When a Cd_Ga center in FeCoGaAl (No. 99) (1/8 substitution) is calculated with DFT (PBE), the energy of substitution is 1.96 eV.
We ran r²SCAN+D3(BJ) on a Nb_Sn center in SnPtS2Se2 (No. 156) (1/4 substitution) and found that its energy of substitution is -1.37 eV.
When a Cl_O center (site 2 of 2) in Mg2SiO4 (No. 164) (1/24 substitution) is calculated with DFT (r2SCAN) (remark: doubtful: it includes the strain energy of another functional's geometry), the energy of substitution is 5.85 eV.
We ran DFT (PBE) on a Cu_Si center in NaAlSi (No. 67) ((110)-oriented, in-plane biaxial strain of -1%, 1 of 8 sites doped) and found that its energy of substitution is 0.67 eV.
We ran DFT (r2SCAN) on Sb substituting for Te (next to 3 Au and 1 In) in AuInTe2 (R3m) (1 in 14) and found that its energy of substitution is 0.18 eV.
We ran DFT (PBEsol) on an Ag_Cu center in chalcopyrite CuGaSe2 (1/8 substitution) and found that its energy of substitution is 0.32 eV.
When a Sb_Si center in B20 NiSi (1/16 substitution) is calculated with PET-MAD-S 1.6 (machine-learned potential), the energy of substitution is 2.09 eV.
We ran DFT (r2SCAN) on an As_Se center in Hg3SeTe2 (No. 119) (1/5 substitution) and found that its energy of substitution is 1.05 eV.
We ran DFT (r2SCAN) on a Si_As center (next to 1 Al, 1 As and 2 Ga) in GaAlAs2 (No. 10) (1/16 substitution) and found that its energy of substitution is 1.28 eV.
When a Cd_Sb center (site 4 of 4) in BaCaSb4 (No. 6) (1/16 substitution) is calculated with DFT (PBE), the energy of substitution is 0.16 eV.
When a S_N center in Al6C3N2 (No. 166) (1/6 substitution) is calculated with DFT (PBE) (remark: doubtful), the energy of substitution is 1.57 eV.
When an As_Se center (3-fold site) in Sb2Se3 (No. 62) (1/24 substitution) is calculated with PBE+D3(BJ), the energy of substitution is 1.23 eV.
We ran PBE+D4 on a Bi_Mg center in MgF2 (No. 74) (1/8 substitution) (remark: doubtful: it includes the strain energy of another functional's geometry) and found that its energy of substitution is 5.65 eV.
We ran SCAN on Se substituting for P in Al4PAs3 (R3m) (1 in 4) (remark: doubtful: it includes the strain energy of another functional's geometry) and found that its energy of substitution is 0.82 eV.
When P substituting for S in 2H-WS2 (P63/mmc) (1 in 16) is calculated with rev-vdW-DF2, the energy of substitution is 1.84 eV.
We ran revPBE on Se substituting for S (site 2 of 5) in a sheet of Hf2Zr3S10 (1 in 20) (remark: doubtful: it includes the strain energy of another functional's geometry) and found that its energy of substitution is 0.36 eV.
We ran DFT-LDA on an In_Cd center (next to 1 S and 3 Se) in HgCd2S2Se (No. 156) (1/8 substitution) (remark: doubtful: it includes the strain energy of another functional's geometry) and found that its energy of substitution is 0.40 eV.
When a Ga_Ge center in Ti2SiGe (No. 10) (+1.5% biaxial strain in the (001) plane (indexed on the ordered cell), 1 in 6) is calculated with DFT (r2SCAN) (remark: doubtful: it includes the strain energy of another functional's geometry), the energy of substitution is -0.14 eV.
When a Bi_Si center (site 5 of 5) in HfSi5N8 (No. 6) (1/15 substitution) is calculated with DFT (r2SCAN) (remark: doubtful: it includes the strain energy of another functional's geometry), the energy of substitution is 7.67 eV.
We ran PBE+D3 on a C_N center (site 6 of 6) in In2AlN3 (No. 156) (1/18 substitution) (remark: doubtful: it includes the strain energy of another functional's geometry) and found that its energy of substitution is 3.38 eV.
We ran r²SCAN+D3(BJ)-ATM on a Si_Ga center (site 1 of 2) in Ga3AlAs4 (No. 115) ((001)-oriented, in-plane biaxial strain of +1%, 1 of 12 sites doped) (remark: doubtful) and found that its energy of substitution is 1.62 eV.
We ran DFT (PBEsol) on B substituting for Si in α-quartz SiO2 (P3221) (1 in 9) and found that its energy of substitution is 4.19 eV.
When C substituting for N in gamma-Ge3N4 (Fd-3m) (1 in 16) is calculated with MACE-MPA-0 (machine-learned potential), the energy of substitution is 2.25 eV.
We ran DFT (PBEsol) on a P_Si center (site 6 of 9) in GeSi9 (No. 8) (1/27 substitution) (remark: doubtful: it includes the strain energy of another functional's geometry) and found that its energy of substitution is 0.13 eV.